formula; case; method; remark; result
La-doped rutile TiO2 with 2 La replacing Ti and 1 O vacancy per 8 formula units; (001) film, 0% biaxial misfit strain, most stable of the configurations tested, P1 phase, ideal rutile frame with a ≤ b; DFT-LDA; "not checked against measurements; the rutile cell is partly reconstructed; undoped rutile TiO2 comes out much too soft; includes local shifts around the defects"; "average polar displacement of Ti along a 0.033 Å; average polar displacement of Ti along b 0.023 Å; mean polar displacement Δ_Ti along c 0.047 Å; ionic contribution to the polarization based on formal charges 7.9 μC cm⁻²"
Ga-doped anatase TiO2 with 1 Ga on the Ti sublattice and 1 Li at interstitial sites per 16 f.u.; space group C2, fully optimized lattice, most stable atomic arrangement found, axes referred to ideal anatase with a ≤ b; DFT (PBEsol); "not checked against measurements; includes local shifts around the defects"; "average polar displacement of Ti along a 0.003 Å; average polar displacement of Ti along b 0.003 Å; mean polar displacement Δ_Ti along c 0.000 Å; ionic contribution to the polarization based on formal charges 0.3 μC cm⁻²"
anatase TiO2 co-doped with 1 Ga on Ti and 1 Cl on O sites per 8 formula units; space group P1, fully optimized lattice, most stable atomic arrangement found, axes referred to ideal anatase with a ≤ b; r²SCAN+rVV10; "not checked against measurements; includes local shifts around the defects"; "average polar displacement of Ti along a 0.016 Å; average polar displacement of Ti along b 0.163 Å; mean polar displacement Δ_Ti along c 0.023 Å; ionic contribution to the polarization based on formal charges 16.8 μC cm⁻²"
periodic (100) heterostructure of rutile-structured TiO2 and SnO2; 2 and 1 cation planes in turn, stress-free, space group Pnn2, the ideal rutile cell's axes; DFT-LDA; "not checked against measurements; the rutile cell can't hold a distortion that may lower it; functionals disagree on how polar it is; undoped rutile TiO2 comes out much too soft"; "average polar displacement of Ti along a 0.000 Å; average polar displacement of Ti along b 0.000 Å; mean polar displacement Δ_Ti along c 0.050 Å"
Al-doped rutile TiO2 with 2 Al replacing Ti and 1 O vacancy per 8 formula units; lowest in energy of the arrangements tried, relaxed to σ_ij = 0, Cm space group, indexed on the ideal rutile cell with a ≤ b; DFT (PBEsol); "not checked against measurements; a lower form of the rutile cell exists; undoped rutile TiO2 comes out much too soft; includes local shifts around the defects"; "average polar displacement of Ti along a 0.043 Å; average polar displacement of Ti along b 0.043 Å; mean polar displacement Δ_Ti along c 0.045 Å; ionic contribution to the polarization based on formal charges 13.7 μC cm⁻²"
anatase polymorph of TiO2 with 1 Mg and 2 Sb incorporated substitutionally at Ti sites for every 8 formula units; space group P2, fully optimized lattice, most stable atomic arrangement found, axes referred to ideal anatase with a ≤ b; DFT (PBEsol); "not checked against measurements; includes local shifts around the defects"; "average polar displacement of Ti along a 0.010 Å; average polar displacement of Ti along b 0.010 Å; mean polar displacement Δ_Ti along c 0.000 Å; ionic contribution to the polarization based on formal charges 1.3 μC cm⁻²"
Sr-site-substituted SrTiO3 in the perovskite structure (1 Ba per 4 f.u.); (001) film at -3% biaxial strain, space group Cmm2, pseudocubic axes a ≤ b; r²SCAN+rVV10; "not checked against measurements; for one orientation of the dopants; omits the quantum motion that keeps real SrTiO3 non-polar; includes local shifts around the defects"; "average polar displacement of Ti along a 0.000 Å; average polar displacement of Ti along b 0.000 Å; mean polar displacement Δ_Ti along c 0.184 Å"
Ruddlesden-Popper Sr5Ti4O13; (001) film at +3% biaxial strain, space group Cmc21, the ideal Ruddlesden-Popper cell's axes a ≤ b; DFT-LDA; not checked against measurements; "average polar displacement of Ti along a 0.114 Å; average polar displacement of Ti along b 0.114 Å; mean polar displacement Δ_Ti along c 0.000 Å"
Ti-site-substituted SrTiO3 in the perovskite structure (1 Zr per 4 f.u.); film orientation: (110), biaxial strain: 0%, SG: P1, axes: pseudocubic, a ≤ b; DFT (PBEsol); "not checked against measurements; for one orientation of the dopants; omits the quantum motion that keeps real SrTiO3 non-polar; includes local shifts around the defects"; "average polar displacement of Ti along a 0.064 Å; average polar displacement of Ti along b 0.065 Å; mean polar displacement Δ_Ti along c 0.081 Å"